DFT results

Compound; Space group; Method; Absorption of a small sphere in water (400 to 700 nm) [μm²/μm³]; Absorption of a small sphere in water (700 to 1350 nm) [μm²/μm³]
Sr2CoScO6; C2/m; r2SCAN+U; 15; 5.8
La4Ag3Sb8; I-42m; r2SCAN+rVV10; 14; 9.5
Sr3Ni3Ga8; Immm; r2SCAN; 17; 5.3
fcc thulium; -; r2SCAN; 20; 6.8
La3Pd4P4; Immm; r2SCAN; 14; 7.1
BaPtBiAs; Cmcm; r2SCAN+rVV10; 22; 7.7
Ca12Ag6Ga; Im-3; r2SCAN; 39; 6.7
SrZn3; Pnma; r2SCAN; 24; 3.9
PdZnIn; Cmcm; r2SCAN; 17; 5.0
Ba3Au4Al2; C2/m; r2SCAN; 29; 6.4
Ti2Mn3Fe; R-3m; r2SCAN; 13; 3.4
MgNi4Zn8; I4/mmm; r2SCAN; 16; 5.2
Sc3Pd3In2Sn; Amm2; r2SCAN; 15; 3.6
CaScB4; P6/mmm; r2SCAN; 18; 13
Sr6PdZn5; Cmmm; r2SCAN; 36; 7.3
BaCu3Ga2; C2/m; r2SCAN; 25; 4.5
tricopper silicide; Imm2; r2SCAN; 15; 4.9
ZnNiTe; R3m; r2SCAN+rVV10; 21; 7.6
SrIrAl; Pbcm; r2SCAN; 17; 5.6
Ba3Pd2Al9; Immm; r2SCAN; 16; 5.6
Hf4C2As; Cmcm; r2SCAN; 15; 5.5
SrAuBi3; Pmn2_1; r2SCAN+rVV10; 16; 5.4
Ti3PtO; I4/mcm; r2SCAN; 15; 4.6
CaAg2SnSe4; Imma; r2SCAN; 10; 6.6